Simulation summary

* Rh<sub>2</sub>MgSc<sub>3</sub>(001) (P4/mmm, No. 123), Mg-terminated, with Sc beneath: DFT-r2SCAN work function 3.0 eV
* AgMg<sub>11</sub>Sr(110) (C2/m, No. 12), Mg-terminated, with SrMg<sub>4</sub> beneath: DFT-r2SCAN work function 3.4 eV
* Ru<sub>2</sub>BaGe<sub>2</sub>(001) (Fddd, No. 70), BaGe<sub>2</sub>-terminated, with 2 Ru beneath: DFT-r2SCAN work function 2.8 eV
* ZnTm(100) (Pm-3m, No. 221), Zn-terminated, with Tm beneath: DFT-r2SCAN work function 4.3 eV
* Y<sub>4</sub>Ge<sub>3</sub>(100) (I-43d, No. 220), terminated by half a plane of Y, with Ge beneath: DFT-r2SCAN work function 2.8 eV
* half-Heusler MgAuSn (F-43m), (100) surface, ending in Au over MgSn: DFT-r2SCAN work function 4.2 eV
* TiW (Amm2), (001) surface, ending in Ti3W over Ti: DFT-r2SCAN work function 4.5 eV
* MnP-type CoP(011), P-terminated, with Co beneath: DFT-r2SCAN work function 5.2 eV
* LaMg3 (Fm-3m), (111) surface, ending in half a plane of Mg over Mg and La: DFT-r2SCAN work function 3.7 eV
* C15 Ir<sub>2</sub>Y(110), YIr-terminated, with Ir beneath: DFT-r2SCAN work function 3.6 eV
* PdCeSb<sub>2</sub>(101) (P4/nmm, No. 129), Sb-terminated, with PdSb beneath: DFT-r2SCAN work function 4.5 eV
* AuRuSc<sub>2</sub>(001) (P4/mmm, No. 123), Au-terminated, with Sc beneath: DFT-r2SCAN work function 4.6 eV
* Co<sub>2</sub>MgB<sub>2</sub>(101) (I4/mmm, No. 139), Co-terminated, with B beneath: DFT-r2SCAN work function 4.3 eV
* Ir3S8 (R-3), (11-20) surface, ending in IrS2 over S: DFT-r2SCAN work function 5.3 eV
* CrB-type NbB(001), NbB-terminated, with NbB beneath: DFT-r2SCAN work function 3.4 eV [measured: NbB (Cmcm): work function = 3.61 eV (298 K)]
* Magnéli phase V<sub>5</sub>O<sub>9</sub>(001), O-terminated, with V<sub>2</sub>O beneath: DFT-r2SCAN work function 4.4 eV
* Ti2In2N (R-3m), (10-14) surface, ending in TiIn over N: DFT-r2SCAN work function 3.9 eV
* HoPt2Si (Pnma), (100) surface, ending in Ho over Si: DFT-r2SCAN work function 2.9 eV
* Y2PdCuAl4 (Amm2), (001) surface, ending in Y over 2 Al and Cu: DFT-r2SCAN work function 2.9 eV
* HfTe4 (P4/mcc), (110) surface, ending in Te over Te and Hf: r²SCAN+rVV10 work function 4.5 eV
* Ga<sub>2</sub>Ir<sub>3</sub>Mg(001) (P4/mmm, No. 123), Mg-terminated, with Ir beneath: DFT-r2SCAN work function 2.6 eV
* EuLiSb(101) (Pnma, No. 62), Li-terminated, with Sb beneath: r²SCAN+rVV10 work function 3.5 eV
* PtU<sub>2</sub>C<sub>2</sub>(001) (I4/mmm, No. 139), Pt-terminated, with U beneath: DFT-r2SCAN work function 4.5 eV
* CaPtCuSi2 (I-4m2), (001) surface, ending in Si over PtCu: DFT-r2SCAN work function 4.6 eV